At the hybrid DFT (HSE06) level, orthorhombic Pb3SeTe2 in Immm shows a V/N of 33 A^3/atom.
According to r²SCAN+rVV10, Cd6STe5 in C222 has an average electron effective mass of 0.10 mₑ.